Computed values

r2SCAN+rVV10 predicts that Ca$_{5}$Cu$_{2}$N$_{4}$ (No. 130) has a G of 36 GPa and a Young's modulus of 92 GPa.

r2SCAN+rVV10 predicts that Ca4MnS5 (I-4) has a G of 7 GPa and a Young's modulus of 21 GPa.

DFT-PBEsol predicts that SrCoGa4 (Pmma) has a G of 41 GPa and a Young's modulus of 102 GPa.

DFT-r2SCAN predicts that Ba$_{2}$NbS$_{4}$ (No. 139) has a G of 33 GPa and a Young's modulus of 86 GPa.

DFT-r2SCAN gives LaPdO3 (Pnma) a G of 34 GPa and a Young's modulus of 95 GPa.

r2SCAN+U gives rock-salt MnO (No. 225) a G of 68 GPa and a Young's modulus of 179 GPa. Measurements on MnO (Fm-3m) find a shear modulus of 68.3 GPa (manganosite, 298 K) and a Young's modulus of 173 GPa (cubic, polycrystal, 293 K).

r2SCAN+U gives BeFe2O4 (Pnma) a G of 106 GPa and a Young's modulus of 270 GPa.

r2SCAN+U gives Fe$_{2}$Ti$_{2}$O$_{7}$ (No. 2) a G of 89 GPa and a Young's modulus of 232 GPa.

r2SCAN+rVV10 predicts that MgHgCd$_{2}$S$_{4}$ (No. 121) has a G of 16 GPa and a Young's modulus of 45 GPa.

r2SCAN+rVV10 gives HgVO$_{3}$ (No. 2) a G of 22 GPa and a Young's modulus of 59 GPa.

DFT-r2SCAN predicts that Sc$_{12}$MgCo$_{5}$ (No. 71) has a G of 28 GPa and a Young's modulus of 73 GPa.

r2SCAN+rVV10 gives InSnBr$_{3}$ (No. 161) a G of 3 GPa and a Young's modulus of 9 GPa.